First-principles data

a bilayer of GaSe-type GaInS2 (S-Ga-In-S from the bottom) on ZrS2 in AbC BccB stacking, sites lettered from the bottom, anions in capitals, strained to a common lattice by optB86b-vdW (remark: not checked against measurements) → energy relative to AbC AbbA stacking 17.39 meV per unit cell, interlayer separation measured between the facing planes of atoms 3.089 Å, change in electrostatic potential from the bottom vacuum to the top vacuum -361.6 mV, interlayer shear frequency ω_S in the rigid-layer model 13.9 1/cm, interlayer breathing mode of rigid layers 33.5 1/cm